DFT results

lithium calcium germanate (I-42m, tetragonal), fluorine substitutional on oxygen (FO), growth conditions giving the lowest defect formation energy by r2SCAN with HSE06 band edges → formation energy with Fermi level at valence band top (charge +1) -2.10 eV, formation energy with Fermi level at valence band top (charge 0) 2.67 eV, formation energy with Fermi level at valence band top (charge -1) 6.87 eV
rhombohedral antimony telluride, iodine substitutional on tellurium (ITe), 6c site (0, 0, 0.21) by DD-RSH-CAM → transition level above valence band (+1/0) 0.30 eV, transition level below conduction band (+1/0) 0.00 eV
SnGaSe3 (Cmc2_1, orthorhombic) by r2SCAN+rVV10 → exfoliation energy 16.2 meV/Å², exfoliation energy 42 meV/atom, layer states at Fermi level 0.25 per eV per atom, layer work function 5.28 eV, layer thickness between outermost nuclei 7.66 Å
Sr3CuFe2O8 (Pmmm), (010) surface, ending in CuFe2O5 over Sr3O3 by DFT-r2SCAN → work function 5.91 eV
SrBa2O3 (Immm, orthorhombic), hydrogen interstitial defect (H(i)) by DFT-HSE06 → transition level above valence band (+1/-1) 2.84 eV, transition level below conduction band (+1/-1) 0.70 eV
AlNi3Y4(011) (Pmm2, orthorhombic), Y termination above Al and, on the other side, Y termination above Ni by DFT-r2SCAN → mean surface energy 1.47 J/m², mean tensile surface stress averaged over directions 0.4 N/m
DyPtSb (F-43m), (311) surface, ending in half a plane of Pt over Dy, from the bulk band edges by DFT-HSE06 (remark: 4f levels left out) → electron affinity 2.17 eV
luzonite Ga0.75Al0.25As, arsenic vacancy (VAs) by r2SCAN with HSE06 band edges → zero phonon line (electron capture at charge 0) 0.83 eV, relaxation energy (electron capture at charge 0) 0.56 eV, mean phonon energy (electron capture at charge 0) 13 meV, lower bound on the Huang Rhys factor (electron capture at charge 0) 41.7, classical barrier to nonradiative capture (electron capture at charge 0) 0.03 eV
AlPO4 (P6222) by DFT-r2SCAN → nearest neighbours (P–O) 1.52 Å, nearest neighbours (Al–O) 1.73 Å
Cr4TaHf(100) (F-43m, cubic), half a layer of Hf termination above 2 Cr by DFT-r2SCAN → mean surface energy 3.52 J/m², mean tensile surface stress averaged over directions 4.0 N/m
PdZnLa2O6 (P2_1/c, monoclinic), fluorine substitutional on oxygen (FO), Wyckoff position 4e at (0.34, 0.21, 0.05) by r2SCAN with HSE06 band edges → zero phonon line (hole capture at charge 0) 2.14 eV, relaxation energy (hole capture at charge 0) 0.70 eV, mean phonon energy (hole capture at charge 0) 47 meV, lower bound on the Huang Rhys factor (hole capture at charge 0) 14.8, classical barrier to nonradiative capture (hole capture at charge 0) 0.74 eV, emission peak if radiative (hole capture at charge 0) 1.44 eV
lithium borohydride monoammoniate (Pnma, orthorhombic), nitrogen vacancy (VN) by DD-RSH-CAM → transition level above valence band (+1/-1) 6.21 eV, transition level below conduction band (+1/-1) 3.94 eV
ScBaRbSi3O9 (P2_1/c, monoclinic), rubidium-on-barium antisite defect (RbBa) by r2SCAN with HSE06 band edges (remark: further charges may be stable) → zero phonon line (electron capture at charge 0) 4.97 eV, relaxation energy (electron capture at charge 0) 1.52 eV, mean phonon energy (electron capture at charge 0) 75 meV, lower bound on the Huang Rhys factor (electron capture at charge 0) 20.2, classical barrier to nonradiative capture (electron capture at charge 0) 1.95 eV, emission peak if radiative (electron capture at charge 0) 3.45 eV
CsYSe2O8 (P-3m1, trigonal) by DFT-r2SCAN → calculated band gap 4.89 eV
InCuSiS4 (I-4, tetragonal), tin substitutional on indium (SnIn) by r2SCAN with HSE06 band edges → unpaired electrons (charge +1) 0.00, unpaired electrons (charge 0) 1, unpaired electrons (charge -1) 0.00
Ru3W(110) (Pm-3m, cubic), 2 Ru termination above WRu by DFT-r2SCAN → work function 4.29 eV
NbCuO3 (P2_1/c, monoclinic), niobium vacancy (VNb) by r2SCAN with HSE06 band edges → transition level above valence band (-4/-5) 1.47 eV, transition level below conduction band (-4/-5) 0.34 eV
baddeleyite-type hafnium oxide, niobium-lutetium pair (NbHf–LuHf) by DFT-r2SCAN → transition level above valence band (0/-1) 3.40 eV, transition level above valence band (-1/-2) 4.00 eV
RhGeTe (Pbca), I on Te's site by r2SCAN with HSE06 band edges (remark: further charges may be stable) → transition level above valence band (+1/0) 0.65 eV, transition level below conduction band (+1/0) 0.01 eV
2H-molybdenum disulfide (P6_3/mmc, hexagonal), hydrogen substitutional on sulfur (HS) by r2SCAN+rVV10 with HSE06 band edges → transition level above valence band (+1/0) 0.28 eV, transition level below conduction band (+1/0) 1.19 eV, transition level above valence band (0/-1) 0.84 eV, transition level below conduction band (0/-1) 0.64 eV
cubic yttrium oxide (Ia-3, cubic), zinc substitutional on yttrium (ZnY) by DFT-r2SCAN → transition level above valence band (0/-1) 0.45 eV
strontium nickel niobate(10-11) (P-3m1, trigonal), half a layer of NiO2 termination above SrO, from the bulk band edges by DFT-HSE06 → electron affinity 2.29 eV
Ga2InAs3 (Cc, monoclinic), interstitial gallium (Ga(i)) by r2SCAN+rVV10 with HSE06 band edges (remark: further charges may be stable) → transition level above valence band (+1/0) 1.00 eV, transition level below conduction band (+1/0) 0.00 eV
cuprite-type silver oxide, cadmium substitutional on silver (CdAg) by r2SCAN with HSE06 band edges (remark: further charges may be stable) → transition level above valence band (+1/0) 0.99 eV, transition level below conduction band (+1/0) 0.15 eV
sapphire (alumina), zinc-yttrium pair (ZnAl–YAl) by DFT-HSE06 → binding energy (positive if they attract) (Y_Al(+1) + Zn_Al(+1) → Y_Al–Zn_Al(+2)) 0.13 eV, binding energy (positive if they attract) (Y_Al(0) + Zn_Al(+1) → Y_Al–Zn_Al(+1)) 0.43 eV, binding energy (positive if they attract) (Y_Al(0) + Zn_Al(0) → Y_Al–Zn_Al(0)) 0.32 eV, binding energy (positive if they attract) (Y_Al(0) + Zn_Al(-1) → Y_Al–Zn_Al(-1)) 0.08 eV
NaCl·2H2O (P2_1/c, monoclinic) by r2SCAN+rVV10 → exfoliation energy 31.4 meV/Å², exfoliation energy 63 meV/atom, exfoliation energy without relaxing the layer 42.7 meV/Å², layer ionisation energy 6.34 eV, layer electron affinity 1.16 eV
ordered Ga0.25Al0.75N (P-43m, cubic), interstitial nitrogen (N(i)), growth conditions giving the lowest defect formation energy by r2SCAN with HSE06 band edges (remark: further charges may be stable) → formation energy with Fermi level in mid gap 5.88 eV
GeSb2Te4 (R3m), Ge on Sb's site, site 3a at 0 0 0.57 by r2SCAN+rVV10 with HSE06 band edges (remark: Its formation energy is below zero at every Fermi level, so either the crystal takes up this defect in bulk, or a competing phase that would limit it isn't listed) → transition level above valence band (0/-1) 0.00 eV, transition level below conduction band (0/-1) 0.40 eV
HP-bismuth oxide(10-10), O termination above O and BiO by DFT-r2SCAN → tensile surface stress averaged over directions 0.2 N/m
grossite (calcium dialuminate), (100) slab, O termination above Al by DFT-r2SCAN → calculated gap at face 4.77 eV
Ga4NiCa(010) (Cmcm, orthorhombic), 2 Ga termination above Ga by DFT-r2SCAN → work function 4.16 eV
AlK3Cs6Sb4(10-11) (P6_3/mmc, hexagonal), half a layer of K termination above half a layer of Sb, half a layer of K and Cs, from the bulk band edges by DFT-HSE06 → electron affinity 1.22 eV